First-principles data

At the r2SCAN+rVV10 level, the point defect W_i in α-molybdic anhydride (remark: this charge state isn't settled) shows a shortest W–O separation, defect charge +6 of 1.85 Å, a shortest W–O separation, defect charge +5 of 1.82 Å, a shortest W–O separation, defect charge +4 of 1.80 Å, a shortest W–O separation, defect charge +3 of 1.78 Å and a shortest W–O separation, defect charge 0 of 1.85 Å.